First-principles data

near-interface Si dangling bond backed by three Si, Si2N2O on Si(001), 1.0 Å into the Si from interface 2, total charge 0, reaction: Si-H → H in one of that atom's back bonds by HSE06 (remark: one path at one site in one model; this method missed its lab check) -> forward barrier 1.68 eV, reverse barrier 0.26 eV, reaction energy (final less initial state) 1.42 eV
amorphous InGaZnO4 of low density (4.75 g/cm³), In atom (neighbours O at 2.08, 2.12, 2.19, 2.28, 2.37 and 2.37 Å; nearest metal Zn at 3.13 Å; 2.61 Å from the defect) at interstitial H (charge +1; as a hydroxyl; nearest metals In at 2.6 Å, In at 2.6 Å, Zn at 2.8 Å, In at 2.8 Å and Zn at 3.0 Å) by HSE06 on r²SCAN geometries (remark: such values missed their lab check, which had only other elements; a learned potential made the glass) -> quadrupole coupling C_Q of ¹¹⁵In -298 MHz, field-gradient asymmetry η 0.43
clean TiN(100), Cl atom (bonded to Si, and to Ti of the surface; Cl-Si 2.47 Å, Cl-surface Ti 2.43 Å; one of 3 alike) of intact adsorbed Si2Cl6, θ = 0.86 nm⁻² by RPBE ΔSCF on r²SCAN+rVV10 geometries (remark: not checked against measurements; partly dissociated, with a bond stretched by over 18%) -> core-level Cl 2p3/2 binding-energy shift (relative to Cl bonded to Si in gaseous Si2Cl6, after adding the adsorbate-free surface's work function) -5.25 eV
parallel bilayer of SnS2 on HfS2 midway between AbC AbC and AbC BcA stacking, stacking notation starts at the bottom, capitals mark anions, common in-plane lattice imposed on the layers by r²SCAN+rVV10 (remark: not checked against measurements) -> energy relative to AbC AbC stacking 18.96 meV per unit cell, interlayer spacing between the facing atomic planes 3.185 Å, electrostatic potential step (vacuum above minus below) -5.5 mV
gas-phase dissociative electron attachment e⁻ + GeMe(OH)2 → Ge(OH)2⁻ + CH3 by ωB97M-V//ωB97X-D3(BJ) (remark: not checked against measurements) -> thermochemical threshold energy at 0 K 0.90 eV
Si0.5Ge0.5(100)-(2×1), with one H on each dimer atom, band of the skeletal bend at Mo bonded to Cl, two O and Si (mixed with the Mo-Cl stretch of Cl bonded to Mo; one mode per cell) at the reacting site after the step Si-H* + MoO2Cl2 → Si-MoO2Cl* + HCl, 1.2 nm² cell by r²SCAN+rVV10 (remark: one random arrangement of the alloy; the product may have lower forms) -> share of the named motion in the band 65 %
SiOCH, modeled as methylated amorphous SiO2 with 2.8 Si-CH3 and 1.4 OH per nm², tricarbonyl(trimethylenemethane)ruthenium adsorbed on a full inhibitor layer of octylphosphonic acid (bound by OctPO3H2 + OH* → PC8H18O3* + H2O; 0.7 per nm²), 1.45 nm² surface unit cell by transition-state theory on optB88-vdW//r²SCAN+rVV10 (remark: not checked against measurements; one patch of a glass that a learned potential made; the slab may have a lower form; with estimated vibrations) -> Arrhenius activation energy of molecular desorption (250 °C) 0.76 eV, log10 of the rate constant of molecular desorption in s⁻¹ (150 °C) 8.4, log10 of the rate constant of molecular desorption in s⁻¹ (250 °C) 10.2, log10 of the rate constant of molecular desorption in s⁻¹ (350 °C) 11.4
one H2 molecule on free-standing graphene with a six-atom hole (one ring) by r²SCAN+rVV10 (remark: r2SCAN+rVV10 missed its lab check on the few such cases measured; one such state, which may not be the lowest) -> energy relative to the free gas (dissociated and chemisorbed) -5.14 eV
gas-phase dissociative electron attachment e⁻ + Ru(allyl)I(CO) → Ru(allyl)I⁻ + CO by r²SCAN-D4//ωB97X-D3(BJ) (remark: not checked against measurements) -> thermochemical threshold energy at 0 K 0.61 eV
monoclinic hafnium oxide, vacancy–H defect pair (V_O–H_i), charge +1, at a 3-fold site of O, C1 symmetry, local vibrational mode: the highest of 2 by r2SCAN (remark: the H fills the vacancy) -> share of the mode's kinetic energy (on the defect's H) 0.98
displacement of 2 H2O from [Zn(H2O)6]²⁺(aq) by C2H6O7P2²⁻(aq) to form [Zn(C2H6O7P2)(H2O)4](aq), ligand, in any protonation state: 1-hydroxyethane-1,1-diphosphonate by LC-ωPBE-D3(BJ)/SMD//B3LYP-D4 with no outer waters (remark: the same calculation in ωB97M-V/SMD missed its lab check; the method's mean absolute error on like measurements is 8.8 log units) -> log10 of the binding constant at 25 °C 12.9
zinc oxide, N–N defect pair (N_O–N_O), charge +2, C1 symmetry, local vibrational mode: the only one, mainly a stretch of N-N by r2SCAN (remark: its lab check passed, but had no case like this; the structure may be metastable in r2SCAN; the structure changed as it relaxed) -> harmonic wavenumber 2245 cm-1, harmonic wavenumber (¹⁵N in place of ¹⁴N at both of the defect's N) 2169 cm-1
the gas-phase protolysis GeH4 + HCl → GeH3Cl + H2 by ωB97M-V//ωB97X-D3(BJ) -> Eckart tunneling factor at the highest transition state (100 °C) 2, Eckart tunneling factor at the highest transition state (200 °C) 1.5, Eckart tunneling factor at the highest transition state (300 °C) 1.3, Eckart tunneling factor at the highest transition state (400 °C) 1.2
bond scission of adsorbed CHF2 that gives CF2* and H* on rhodium (111) by r²SCAN+rVV10//rev-vdW-DF2 (remark: not checked against measurements; the slab's lower magnetic state isn't used) -> reaction energy (each species adsorbed separately) -0.49 eV
indium phosphide (F-43m), Al_In at the (111) CTB, rotation-type twin, net charge 0, vs. the equivalent bulk site by PBEsol on rescaled r²SCAN geometries (VASP) (remark: not checked against measurements) -> site energy (1.3 Å from the fault's middle towards the anion face, in hexagonal stacking) 0.013 eV, site energy (2.1 Å from the fault's middle towards the cation face, in cubic stacking) -0.005 eV
am-Ga2O3, O atom (bonded to 3 Ga at 1.84 to 1.91 Å) (the higher in coupling of 2 such), pristine, quenched model 1 by r²SCAN with semicore states (remark: such values missed their lab check; a learned potential made the glass) -> quadrupole coupling C_Q of ¹⁷O 5.53 MHz